At the BSE on r2SCAN level, Ca4HfN4 (P-1) (element: N, site: N4) shows a Bethe-Salpeter exciton binding energy E_b of the first N 1s absorption peak of -0.9 eV and a linear dichroism in N K-edge XAS of 2.51 Mb.